Within r2SCAN meta-GGA, the 13 non-hydroxyl O atoms (those within 4 Å of the defect) at interstitial H (charge +1; as a hydroxyl; nearest metals Ga at 2.5 Å, In at 2.7 Å, Zn at 3.0 Å, In at 3.2 Å and Ga at 3.6 Å) in a-InGaZnO₄ obtained at a quenching rate of 270 K ps⁻¹ (remark: not checked against measurements; a learned potential made the glass; without the cell's charged background, about 0.2 eV higher per unit of positive charge) is found to have a mean initial-state O 1s core-level shift (CLS) in binding energy vs. the same atoms without the defect of 0.09 eV.